Simulation summary

substitutional F at the O site in a-InGaZnO with In:Ga:Zn = 1:3:2, oxygen site, original nearest neighbors: Ga 1.84 Å, Zn 1.88 Å, In 2.22 Å by r²SCAN (remark: a learned potential made the glass; not checked against measurements; one site in one model) => Ec − ε(+1/-1) -0.63 eV
gaseous Nb(NtBu)Br2, name: dibromo(tert-butylimido)niobium by ωB97M-V without VV10//ωB97X-D3(BJ) => dipole moment 2.56 D
gas-phase reaction SiF3CH3 → SiF2CH2 + HF by RPBE//PBE0-D3(BJ) (remark: not checked against measurements) => ΔHr(T = 298 K) 390.4 kJ mol⁻¹
a shorted capacitor of wurtzite AlN (0001) between Ti-ended TiN(111) electrodes, 6 cation planes thick, rock-salt TiN strained to fit the film, abrupt single-domain model by PBEsol on r²SCAN+rVV10 geometries (remark: the same calculation in HSE06 missed its lab check; the film is so thin that its interfaces distort its middle; sensitive to spin) => n-type Schottky barrier with polarisation pointing away from the interface 1.83 eV, electron injection barrier at the electrode to which the polarization points 2.05 eV, Schottky barrier for holes ΦBp (P away from the contact) 2.40 eV, p-type SBH (polarization into the interface) 2.18 eV
amorphous hydrogenated silicon carbide (a-SiC:H) containing 42 at.% hydrogen (Si₄₀C₄₄H₆₀ model), one H2 molecule, bottleneck geometry for a single cell: centre to nearest atom of the empty glass 1.78 Å, shortest guest–glass separation H···H 1.68 Å by rev-vdW-DF2 on r²SCAN+rVV10 geometries (remark: not checked against measurements; the glass is a bond-switching model) => bottleneck energy of the easiest permeation path through the glass, relative to the permeant in vacuum 0.47 eV, bottleneck energy of the easiest diffusion path through the glass, relative to the most stable site 0.55 eV
amorphous 1:2:1 indium-gallium-zinc oxide, O atom (neighbours Zn at 1.93 Å (which has 4 O), Ga at 1.96 Å (4 O), In at 2.14 Å (5 O), In at 2.58 Å (6 O); 2.04 Å from the defect) at an O vacancy holding one H (charge -1; as H on metal; the missing O was bonded to 1 In, 2 Ga and 1 Zn; nearest metals Ga at 1.8 Å, In at 2.0 Å, In at 2.2 Å, Zn at 2.5 Å and In at 3.2 Å) by HSE06 on r²SCAN geometries (remark: such values missed their lab check; a learned potential made the glass; the structure isn't a minimum in HSE06; metals trap two of the electrons, and in HSE06 such forms are almost never as stable as charge +1) => electric quadrupole coupling constant C_Q of the O-17 nucleus 3.74 MHz, asymmetry parameter of the nuclear quadrupole interaction 0.60
Si0.5Ge0.5(100)-(2×1), with one H on each dimer atom, O atom (in CO; bonded to C) of reacted CO (inserted into a surface Ge-Si bond), coverage 0.82 per nm² by r²SCAN on r²SCAN+rVV10 geometries (remark: one random arrangement of the alloy; other products may be lower) => initial-state Bader charge of O (no core hole) -1.11 e
pristine Cu(111), Si2Cl6 adsorbed, 0.88 nm² surface unit cell by transition-state theory on r²SCAN+rVV10 (remark: a lower, reacted state exists) => Arrhenius desorption activation energy of the intact molecule at 250 °C 0.57 eV, log₁₀ of the Arrhenius prefactor for desorption of the intact molecule, in s⁻¹, at 250 °C 16.9, log10 of the rate constant for non-dissociative desorption in s⁻¹ at 150 °C 10.2, log10 of the rate constant for non-dissociative desorption in s⁻¹ at 250 °C 11.5, log10 of the rate constant for non-dissociative desorption in s⁻¹ at 350 °C 12.4, log10 of the rate constant for non-dissociative desorption in s⁻¹ at 450 °C 13.0